- ZnIn2S2Se2 (space group #1), P at the S position (site 2 of 2), 1/10 substitution: GW (G0W0@r²SCAN) calculated widest gap near the Fermi level 1.337 eV, calculated gap between filled and empty levels 1.337 eV
- (11-20)-oriented NiAuAgIn2 surface (space group #156), 8.8 Å thick film: DFT-PBEsol surface energy 0.99 J/m2
- Mg2CdTe3 (space group #9): PET-OMat-S (machine-learned potential) formation energy -0.74 eV/atom
- Y2PtSi3 (space group #191), Hf at the Y position (next to 12 Si), 1/8 substitution: DFT-HSE06 density of states within about 0.4 eV of the Fermi level 0.252 states/eV per atom
- SrCa2PbTe4 (space group #10), neutral H interstitial defect, 32-atom supercell: MVS net spin moment of the cell 1 μB, largest spin moment on one atom 0.198 μB
- Ti2TaBi, film with its surfaces parallel to the (110) planes, around 12 angstroms thick, outermost bismuth swapped out for arsenic: DFT-PBEsol density of states within about 0.2 eV of the Fermi level 0.882 states/eV per atom
- (0001)-oriented trigonal Na3InCl6 surface (space group #163), 12.4 Å thick film: SevenNet-l3i5 (machine-learned potential) surface energy 0.06 J/m2
- Zr3NO (space group #148), neutral N monovacancy, vs. pure elements, 30 atoms/cell: DFT-PBEsol formation energy 3.78 eV